Computed values

r2SCAN gives an O atom (bonded to 2 In and 1 Ga; 3.17 Å from the defect) at interstitial H (charge -1; as H on metal; nearest metals In at 1.8 Å, In at 1.9 Å, Ga at 2.8 Å, In at 3.4 Å and Ga at 3.5 Å) in amorphous In-Ga-Zn-O (In:Ga:Zn = 2:1:1) (remark: not checked against measurements; a learned potential made the glass; usually not the lowest form at this charge; without the cell's charged background, about 0.2 eV higher per unit of positive charge; with the core hole its sign may differ) an O 1s binding energy shift without final-state effects, relative to the O average in the defect-free film of -0.48 eV and an initial-state ΔBE(O 1s) vs. the same atom without the defect of -0.12 eV. r2SCAN predicts that an O atom (bonded to 3 In; 2.56 Å from the defect) at an O vacancy holding one H (charge +1; as H on metal; the missing O was bonded to 4 In; nearest metals In at 2.0 Å, In at 2.1 Å, In at 2.4 Å, In at 2.4 Å and In at 3.7 Å) in amorphous In2O3 (remark: not checked against measurements; a learned potential made the glass; without the cell's charged background, about 0.2 eV higher per unit of positive charge; with the core hole its sign may differ) has an O 1s binding energy shift without final-state effects, relative to the O average in the defect-free film of 0.27 eV and an initial-state ΔBE(O 1s) vs. the same atom without the defect of 0.30 eV. r2SCAN gives an O atom (bonded to 2 Ga and 1 Zn; 2.98 Å from the defect) at an O vacancy (charge 0; the missing O was bonded to 1 In and 2 Ga; nearest metals Ga at 1.4 Å, In at 1.9 Å, Ga at 2.0 Å, In at 3.5 Å and In at 3.6 Å) in amorphous In-Ga-Zn-O (In:Ga:Zn = 4:1:1) (remark: not checked against measurements; a learned potential made the glass; with the core hole its sign may differ) an O 1s binding energy shift without final-state effects, relative to the O average in the defect-free film of 0.17 eV and an initial-state ΔBE(O 1s) vs. the same atom without the defect of -0.10 eV. r2SCAN predicts that an O atom (bonded to 1 In, 1 Ga and 1 Zn; 3.57 Å from the defect) at an O vacancy holding one H (charge +1; as H on metal; the missing O was bonded to 1 In, 1 Ga and 2 Zn; nearest metals Ga at 1.9 Å, Zn at 2.3 Å, Zn at 2.4 Å, In at 2.5 Å and Zn at 3.2 Å) in amorphous InGaZnO4 (remark: not checked against measurements; a learned potential made the glass; without the cell's charged background, about 0.2 eV higher per unit of positive charge; with the core hole its sign may differ) has an O 1s binding energy shift without final-state effects, relative to the O average in the defect-free film of -0.76 eV and an initial-state ΔBE(O 1s) vs. the same atom without the defect of -0.06 eV. r2SCAN predicts that an O atom (bonded to 2 In and 2 Zn; to 1 In and 2 Zn without the defect; 3.98 Å from the defect) at interstitial H (charge +1; as a hydroxyl; nearest metals In at 2.5 Å, In at 2.6 Å, In at 2.7 Å, In at 2.7 Å and In at 3.0 Å) in amorphous In-Ga-Zn-O (In:Ga:Zn = 5:1:3) (remark: not checked against measurements; a learned potential made the glass; without the cell's charged background, about 0.2 eV higher per unit of positive charge; with the core hole its sign may differ) has an O 1s binding energy shift without final-state effects, relative to the O average in the defect-free film of -0.07 eV and an initial-state ΔBE(O 1s) vs. the same atom without the defect of 0.26 eV. r2SCAN predicts that an O atom (bonded to 1 In, 1 Ga and 1 Zn; 2.85 Å from the defect) at an O vacancy holding two H (charge +2; as one H on metal and a hydroxyl; the missing O was bonded to 2 In, 1 Ga and 1 Zn; nearest metals Ga at 1.9 Å, Zn at 2.4 Å, In at 2.7 Å, In at 3.0 Å and In at 3.7 Å) in amorphous In-Ga-Zn-O (In:Ga:Zn = 3:2:1) (remark: not checked against measurements; a learned potential made the glass; without the cell's charged background, about 0.2 eV higher per unit of positive charge; with the core hole its sign may differ) has an O 1s binding energy shift without final-state effects, relative to the O average in the defect-free film of -0.06 eV and an initial-state ΔBE(O 1s) vs. the same atom without the defect of 0.06 eV. r2SCAN gives an O atom (bonded to 1 In, 1 Ga and 1 Zn; 2.77 Å from the defect) at interstitial H (charge +1; as a hydroxyl; nearest metals In at 2.5 Å, Zn at 2.5 Å, Zn at 2.5 Å, Ga at 2.7 Å and Ga at 3.0 Å) in amorphous In-Ga-Zn-O (In:Ga:Zn = 3:1:2) (remark: not checked against measurements; a learned potential made the glass; without the cell's charged background, about 0.2 eV higher per unit of positive charge; with the core hole its sign may differ) an O 1s binding energy shift without final-state effects, relative to the O average in the defect-free film of 0.08 eV and an initial-state ΔBE(O 1s) vs. the same atom without the defect of 0.56 eV. r2SCAN predicts that an O atom (bonded to 1 In and 3 Zn; 3.76 Å from the defect) at interstitial H (charge -1; as a hydroxyl; nearest metals Zn at 2.3 Å, In at 2.6 Å, In at 2.8 Å, Zn at 2.9 Å and In at 2.9 Å) in amorphous In-Ga-Zn-O (In:Ga:Zn = 5:1:6) (remark: not checked against measurements; a learned potential made the glass; it may ionize in a larger cell; metals trap two of the electrons, and in HSE06 such forms are almost never as stable as charge +1; without the cell's charged background, about 0.2 eV higher per unit of positive charge; with the core hole its sign may differ) has an O 1s binding energy shift without final-state effects, relative to the O average in the defect-free film of 0.22 eV and an initial-state ΔBE(O 1s) vs. the same atom without the defect of -0.07 eV. r2SCAN gives an O atom (bonded to 1 In, 1 Ga and 1 Zn; 2.80 Å from the defect) at an O vacancy (charge 0; the missing O was bonded to 1 Ga and 3 Zn; nearest metals Ga at 1.4 Å, Zn at 1.7 Å, Zn at 2.0 Å, Zn at 2.2 Å and In at 2.9 Å) in amorphous In-Ga-Zn-O (In:Ga:Zn = 1:1:2) (remark: not checked against measurements; a learned potential made the glass; with the core hole its sign may differ) an O 1s binding energy shift without final-state effects, relative to the O average in the defect-free film of -0.24 eV and an initial-state ΔBE(O 1s) vs. the same atom without the defect of 0.06 eV. r2SCAN predicts that an O atom (neighbours Ga at 1.80 Å (which has 4 O), Zn at 1.93 Å (4 O), Zn at 1.99 Å (4 O); 3.05 Å from the defect) at interstitial H (charge -1; as H on metal; nearest metals Ga at 1.6 Å, Zn at 2.0 Å, Zn at 2.1 Å, Zn at 3.2 Å and Zn at 3.3 Å) in amorphous In-Ga-Zn-O (In:Ga:Zn = 1:3:6) (remark: not checked against measurements; a learned potential made the glass; usually not the lowest form at this charge; without the cell's charged background, about 0.2 eV higher per unit of positive charge; with the core hole its sign may differ) has an O 1s binding energy shift without final-state effects, relative to the O average in the defect-free film of -0.51 eV and an initial-state ΔBE(O 1s) vs. the same atom without the defect of -1.12 eV. r2SCAN predicts that an O atom (bonded to 2 In and 1 Ga; to 2 In, 1 Ga and 1 Zn without the defect; 2.94 Å from the defect) at an O vacancy (charge 0; the missing O was bonded to 3 In; nearest metals In at 1.7 Å, In at 1.8 Å, In at 2.2 Å, In at 3.2 Å and Ga at 3.6 Å) in amorphous In-Ga-Zn oxide (In:Ga:Zn = 3:1:1) (remark: not checked against measurements; a learned potential made the glass; with the core hole its sign may differ) has an O 1s binding energy shift without final-state effects, relative to the O average in the defect-free film of 0.52 eV and an initial-state ΔBE(O 1s) vs. the same atom without the defect of 0.12 eV. r2SCAN predicts that an O atom (bonded to 2 In and 1 Zn; 3.02 Å from the defect) at an O vacancy holding two H (charge 0; as two H on metals; the missing O was bonded to 3 In; nearest metals In at 1.7 Å, In at 2.3 Å, In at 2.3 Å, In at 3.1 Å and In at 3.6 Å) in amorphous In-Ga-Zn-O (In:Ga:Zn = 10:1:1) (remark: not checked against measurements; a learned potential made the glass; with the core hole its sign may differ) has an O 1s binding energy shift without final-state effects, relative to the O average in the defect-free film of -0.57 eV and an initial-state ΔBE(O 1s) vs. the same atom without the defect of -0.07 eV.